{"formula": "TaMo3S5Te3", "sg": "Pm", "xc": "PBE+D3(BJ)", "average DOS within approximately ±0.4 eV of the Fermi level [states/eV per atom]": 0.305}
{"formula": "Nb2TiVO8", "sg": "Pmmm", "xc": "DFT-PBE", "average DOS within approximately ±0.4 eV of the Fermi level [states/eV per atom]": 0.487, "spin polarization P close to the Fermi level [%]": 49.09, "maximum spin magnetic moment on a single atom [μ_B]": 1.406}
{"formula": "ZrNbN2", "sg": "Imma", "xc": "DFT-PBEsol", "average DOS within approximately ±0.4 eV of the Fermi level [states/eV per atom]": 0.382}
{"formula": "Ti4Co7Si6", "sg": "Im-3m", "xc": "DFT-PBEsol", "average DOS within approximately ±0.4 eV of the Fermi level [states/eV per atom]": 0.453}
{"formula": "Ta2WC3", "sg": "C2/m", "xc": "DFT (LDA)", "average DOS within approximately ±0.4 eV of the Fermi level [states/eV per atom]": 0.363}
{"formula": "Zr2SSe2Te", "sg": "P3m1", "case": "+1% uniaxial strain along [1-100]", "xc": "DFT-PBEsol", "average DOS within approximately ±0.4 eV of the Fermi level [states/eV per atom]": 0.467}
{"formula": "Sn3C2Ge", "sg": "P6_3mc", "case": "biaxial ε_∥ = -1.5%, (0001) plane", "xc": "DFT-PBEsol", "average DOS within approximately ±0.4 eV of the Fermi level [states/eV per atom]": 0.269, "strain energy per atom [meV atom⁻¹]": 5.364, "average in-plane stress (σ_xx + σ_yy)/2 (tensile > 0) [GPa]": -2.209}
{"formula": "Ta4S3Se5", "sg": "Pm", "xc": "optB88-vdW", "remark": "doubtful", "average DOS within approximately ±0.4 eV of the Fermi level [states/eV per atom]": 0.631}
{"formula": "Nb2Mo2SSe7", "sg": "P3m1", "case": "biaxial ε_∥ = -1%, (0001) plane", "xc": "optB88-vdW", "average DOS within approximately ±0.4 eV of the Fermi level [states/eV per atom]": 0.392}
{"formula": "HgCuMgO3", "sg": "Pmm2", "case": "pressure: 12 GPa", "xc": "DFT (r2SCAN)", "average DOS within approximately ±0.4 eV of the Fermi level [states/eV per atom]": 0.408}
{"formula": "La3Ti2CoO9", "sg": "P4/mmm", "case": "at 16 GPa", "xc": "DFT (r2SCAN)", "average DOS within approximately ±0.4 eV of the Fermi level [states/eV per atom]": 0.236, "spin polarization P close to the Fermi level [%]": 26.14, "maximum spin magnetic moment on a single atom [μ_B]": 0.881}
{"formula": "CaTi4Se8", "sg": "R-3m", "xc": "r2SCAN+rVV10", "remark": "doubtful", "average DOS within approximately ±0.4 eV of the Fermi level [states/eV per atom]": 0.494}
{"formula": "BiGaSe2Te", "sg": "P3m1", "xc": "MS2", "average DOS within approximately ±0.4 eV of the Fermi level [states/eV per atom]": 0.218}
{"formula": "YCu4Al8", "sg": "I4/mmm", "case": "biaxial ε_∥ = -1.5%, (001) plane", "xc": "DFT-PBEsol", "average DOS within approximately ±0.4 eV of the Fermi level [states/eV per atom]": 0.259, "strain energy per atom [meV atom⁻¹]": 5.170, "average in-plane stress (σ_xx + σ_yy)/2 (tensile > 0) [GPa]": -3.709}
{"formula": "MgMn4S6", "sg": "R-3", "case": "-3.6% biaxial strain in the (0001) plane", "xc": "DFT (r2SCAN)", "average DOS within approximately ±0.4 eV of the Fermi level [states/eV per atom]": 0.454, "spin polarization P close to the Fermi level [%]": -5.70, "maximum spin magnetic moment on a single atom [μ_B]": 3.595}
{"formula": "CrOsO6", "sg": "P4/mbm", "case": "(001)-plane biaxial strain: +1%, cell clamped out of plane", "xc": "DFT-PBEsol", "average DOS within approximately ±0.4 eV of the Fermi level [states/eV per atom]": 0.453, "strain energy per atom [meV atom⁻¹]": 2.002, "average in-plane stress (σ_xx + σ_yy)/2 (tensile > 0) [GPa]": 2.620}
{"formula": "disilicon carbide (Si2C)", "sg": "P3m1", "case": "pressure: 2 GPa", "xc": "DFT (LDA)", "average DOS within approximately ±0.4 eV of the Fermi level [states/eV per atom]": 0.151}
{"formula": "NbWMo2S8", "sg": "Imm2", "case": "+1% biaxial strain in the (010) plane", "xc": "GFN1-xTB (tight binding)", "remark": "doubtful: it relaxed to a cell whose proportions differ from the given one's by over 8%", "average DOS within approximately ±0.4 eV of the Fermi level [states/eV per atom]": 0.302, "strain energy per atom [meV atom⁻¹]": 2.158, "average in-plane stress (σ_xx + σ_yy)/2 (tensile > 0) [GPa]": 1.749}
{"formula": "TaNbN2", "sg": "Cm", "case": "[001] axis strained uniaxially by +2.4%", "xc": "DFT (LDA)", "average DOS within approximately ±0.4 eV of the Fermi level [states/eV per atom]": 0.133, "applied uniaxial stress (σ > 0 for tension) [GPa]": 10.40}
{"formula": "MoCu5", "sg": "R-3c", "xc": "DFT-PBEsol", "average DOS within approximately ±0.4 eV of the Fermi level [states/eV per atom]": 0.765}
{"formula": "Sn3ReS8", "sg": "P-6m2", "xc": "DFT (LDA)", "average DOS within approximately ±0.4 eV of the Fermi level [states/eV per atom]": 0.228}
{"formula": "HfPt7Si8", "sg": "Pm", "xc": "SCAN", "average DOS within approximately ±0.4 eV of the Fermi level [states/eV per atom]": 0.331}
{"formula": "LaGa6", "sg": "P4/nbm", "xc": "DFT-PBE", "average DOS within approximately ±0.4 eV of the Fermi level [states/eV per atom]": 0.222}
{"formula": "Co3Cu4Al5", "sg": "Cmm2", "xc": "DFT (LDA)", "average DOS within approximately ±0.4 eV of the Fermi level [states/eV per atom]": 0.552, "spin polarization P close to the Fermi level [%]": -25.42, "maximum spin magnetic moment on a single atom [μ_B]": 1.252}
{"formula": "Mn2FePt9", "sg": "P4/mmm", "xc": "WC", "average DOS within approximately ±0.4 eV of the Fermi level [states/eV per atom]": 0.788, "spin polarization P close to the Fermi level [%]": 4.35, "maximum spin magnetic moment on a single atom [μ_B]": 3.805}
{"formula": "Gd2EuO3", "sg": "Imm2", "case": "+3% uniaxial strain along [100]", "xc": "DFT-PBE", "average DOS within approximately ±0.4 eV of the Fermi level [states/eV per atom]": 0.683, "maximum spin magnetic moment on a single atom [μ_B]": 6.589, "strain energy per atom [meV atom⁻¹]": 5.377, "applied uniaxial stress (σ > 0 for tension) [GPa]": 2.907}
{"formula": "Sn5Ge", "sg": "Cm", "case": "biaxial ε_∥ = +2.4%, (010) plane", "xc": "DFT-PBE", "average DOS within approximately ±0.4 eV of the Fermi level [states/eV per atom]": 0.142, "strain energy per atom [meV atom⁻¹]": 7.633, "average in-plane stress (σ_xx + σ_yy)/2 (tensile > 0) [GPa]": 1.394}
{"formula": "Hf4Co7Ge6", "sg": "Im-3m", "xc": "DFT-PBE", "remark": "doubtful: the average over energy may be far from the value at the Fermi level itself, and can even change the other way", "average DOS within approximately ±0.4 eV of the Fermi level [states/eV per atom]": 0.438}
{"formula": "Cr3ZnN", "sg": "Pm-3m", "xc": "DFT-PBEsol", "average DOS within approximately ±0.4 eV of the Fermi level [states/eV per atom]": 1.068}
{"formula": "Ta4GaTe4Se4", "sg": "F-43m", "xc": "DFT-PBEsol", "remark": "doubtful: the average over energy may be far from the value at the Fermi level itself, and can even change the other way", "average DOS within approximately ±0.4 eV of the Fermi level [states/eV per atom]": 0.585}
{"formula": "Sn2Se3Te", "sg": "Pmn2_1", "xc": "DFT (LDA)", "average DOS within approximately ±0.4 eV of the Fermi level [states/eV per atom]": 0.243}
{"formula": "MnNbS4", "sg": "Amm2", "case": "+2.4% biaxial strain in the (100) plane, other dimensions held", "xc": "rev-vdW-DF2", "remark": "doubtful", "average DOS within approximately ±0.4 eV of the Fermi level [states/eV per atom]": 0.475, "strain energy per atom [meV atom⁻¹]": 10.29}